Simulation summary

bare tungsten(110), reaction HfCp(NMe2)3 → C11H22HfN3* + H* (by C-H scission; HfCp(NMe2)3 = (cyclopentadienyl)tris(dimethylamido)hafnium) at a full inhibitor layer of diethyl sulfide (bound by Et2S → C2H5S* + C2H5*; 2.7 per nm²), less one molecule per cell,, 1.48 nm² supercell by r2SCAN+rVV10 (remark: an unconfirmed saddle; the inhibitors move aside, over an unknown barrier) → reacting C-H distance at the transition state 1.59 Å, reacting H-W distance at the transition state 1.83 Å, reacting C-W distance at the transition state 3.23 Å
bare ruthenium(0001), reaction Ru(chd)(CO)3 → C9H7O3Ru* + H* (by C-H scission; Ru(chd)(CO)3 = tricarbonyl(1,3-cyclohexadiene)ruthenium) at a full inhibitor layer of ethanol (bound by EtOH → C2H5O* + ½ H2; 5.7 per nm²), less one molecule per cell,, 1.57 nm² supercell by r2SCAN+rVV10 (remark: an unconfirmed saddle; the inhibitors move aside, over an unknown barrier) → reacting C-H distance at the transition state 1.19 Å, reacting H-Ru distance at the transition state 1.76 Å, reacting C-Ru distance at the transition state 2.41 Å